r2SCAN on r2SCAN+rVV10 geometries run on 2-cation-layer unsupported (112) slab of anatase TiO2 (space group I41/amd), clean surface (remark: not checked against measurements; the film left that phase as it relaxed, and what it became depends on the search; these methods wrongly put other TiO2 phases below rutile) finished: ΔE vs. bulk rutile (P42/mnm) = 621.3 meV per cation